Simulation summary

rhombohedral CdSbO3 (R3, no. 146), neutral V_Sb defect (site 1 of 2), 30-atom cell, from the pure elements | DFT-PBEsol | formation enthalpy 2.25 eV
monoclinic In3Ga2P2Sb3 (C2, no. 5), neutral P_Sb defect (site 1 of 2), 30-atom cell, from the pure elements | DFT (LDA) (remark: doubtful: it includes the strain energy of another functional's geometry) | formation enthalpy 0.09 eV
tetragonal Y2Sc5InN8 (P4/mmm, no. 123), neutral V_N defect (next to 1 In, 4 Sc and 1 Y), 32-atom cell, from the pure elements | DFT (r2SCAN) | formation enthalpy 3.26 eV
Nb4Ru (P-1), neutral Nb vacancy (next to 12 Nb and 2 Ru), 35-atom cell, Ru-rich | PET-OMAD-S (machine-learned potential) | formation enthalpy 2.67 eV
orthorhombic TiRuSi (Pnma, no. 62), neutral V_Ti defect, 24-atom cell, from the pure elements | rSCAN (remark: doubtful: it includes the strain energy of another functional's geometry) | formation enthalpy 4.06 eV
monoclinic ordered W0.875Mo0.125N (P2, no. 3), neutral V_N defect (site 3 of 3), 32-atom cell, from the pure elements | PET-MAD-S 1.6 (machine-learned potential) | formation enthalpy 0.76 eV
monoclinic ZnMoO4 (C2/m, no. 12), neutral V_Zn defect (site 2 of 2), 24-atom cell, from the pure elements | DFT (r2SCAN) | formation enthalpy 5.61 eV
rhombohedral Sc7NiI12 (R-3, no. 148), neutral V_Sc defect (10-fold site), 40-atom cell, from the pure elements | SevenNet-l3i5 (machine-learned potential) | formation enthalpy 1.53 eV
orthorhombic Ti2Ru3Ir3Al4 (Imm2, no. 44), neutral V_Ru defect (site 2 of 3), 24-atom cell, from the pure elements | BEEF-vdW | formation enthalpy 2.31 eV
Rb2K2OBr2 (I4/mmm), neutral K interstitial, 35-atom cell, from the pure elements | DFT-PBEsol (remark: doubtful) | formation enthalpy 1.36 eV
CoPtNi2 (P4/mmm), neutral Pt vacancy, 32-atom cell, from the pure elements | r2SCAN+rVV10 (remark: doubtful: it includes the strain energy of another functional's geometry) | formation enthalpy 2.85 eV
α-WP2, neutral Cu_i defect, 36-atom cell, P-rich | PET-OMAD-S (machine-learned potential) | formation enthalpy 2.18 eV